Simulation summary

AgCNH₂S₂ (I-42d) by r2SCAN meta-GGA => electron density of states mass 1.2 m_e, effective density of conduction states at 300 K 3.3e+19 per cm³, distance to the next conduction band 0.35 eV, hole mass 2.8 m_e, hole density of states mass 7.9 m_e, effective density of valence states at 300 K 5.5e+20 per cm³
Na₃Sb₃O₆(AsO₄)₂ (P2₁/c) by r2SCAN meta-GGA => electron density of states mass 0.36 m_e, effective density of conduction states at 300 K 5.3e+18 per cm³, distance to the next conduction band 1.50 eV, hole mass 3.1 m_e, hole density of states mass 8.6 m_e, effective density of valence states at 300 K 6.3e+20 per cm³
indium hafnium fluoride InHf₃F₁₅ (R-3c) by r2SCAN meta-GGA => electron density of states mass 1.8 m_e, effective density of conduction states at 300 K 6.2e+19 per cm³, distance to the next conduction band 0.06 eV, hole mass 21 m_e, hole density of states mass 21 m_e, effective density of valence states at 300 K 2.4e+21 per cm³
KFeRhCl6 (P312) by r2SCAN+U+rVV10 => electron density of states mass 9.0 m_e, effective density of conduction states at 300 K 6.8e+20 per cm³, distance to the next conduction band of its spin 0.03 eV, distance to the conduction bottom of the other spin 0.00 eV, hole mass 30 m_e, hole density of states mass 14 m_e
MgGeSe₂ (P-3m1) by r2SCAN meta-GGA => electron density of states mass 0.21 m_e, effective density of conduction states at 300 K 2.4e+18 per cm³, distance to the next conduction band 1.31 eV, hole mass 0.65 m_e, hole density of states mass 1.7 m_e, effective density of valence states at 300 K 5.5e+19 per cm³
sodium lead lanthanum sulfide NaPb₂LaS₄ (I4/mmm) by r2SCAN+rVV10 => electron density of states mass 0.42 m_e, effective density of conduction states at 300 K 6.7e+18 per cm³, distance to the next conduction band 0.26 eV, hole mass 0.19 m_e, hole density of states mass 0.28 m_e, effective density of valence states at 300 K 3.8e+18 per cm³
silver bismuth sulfide AgBi₃S₅ (C2/m) by r2SCAN meta-GGA => electron density of states mass 0.50 m_e, effective density of conduction states at 300 K 8.8e+18 per cm³, distance to the next conduction band 0.11 eV, hole mass 0.81 m_e, hole density of states mass 0.98 m_e, effective density of valence states at 300 K 2.4e+19 per cm³
titanium ruthenium arsenide Ti₂Ru₃As₂ (R3m) by r2SCAN meta-GGA => electron density of states mass 2.1 m_e, effective density of conduction states at 300 K 7.4e+19 per cm³, distance to the next conduction band 0.35 eV, hole mass 0.45 m_e, hole density of states mass 0.86 m_e, effective density of valence states at 300 K 2e+19 per cm³
ordered AgInTe₁.₅S₀.₅ (C2) by r2SCAN+rVV10 => electron density of states mass 0.085 m_e, effective density of conduction states at 300 K 6.2e+17 per cm³, distance to the next conduction band 1.67 eV, hole mass 0.50 m_e, hole density of states mass 0.63 m_e, effective density of valence states at 300 K 1.3e+19 per cm³
Rb₂N₂Se (C2/c) by r2SCAN+rVV10 => electron density of states mass 2.9 m_e, effective density of conduction states at 300 K 1.2e+20 per cm³, distance to the next conduction band 0.00 eV, hole mass 2.5 m_e, hole density of states mass 5.9 m_e, effective density of valence states at 300 K 3.6e+20 per cm³
radium ruthenium fluoride Ra₂RuF₈ (C2/m) by r2SCAN meta-GGA => electron density of states mass 36 m_e, effective density of conduction states at 300 K 5.5e+21 per cm³, distance to the next conduction band of its spin 0.01 eV, hole density of states mass 22 m_e, effective density of valence states at 300 K 2.6e+21 per cm³, distance to the next valence band of its spin 0.72 eV
C₂₄H₂₂N₈O₈Zn (P-1) by r2SCAN+rVV10 => electron density of states mass 6.4 m_e, effective density of conduction states at 300 K 4e+20 per cm³, distance to the next conduction band 0.15 eV, hole mass 8.8 m_e, hole density of states mass 10 m_e, effective density of valence states at 300 K 8.2e+20 per cm³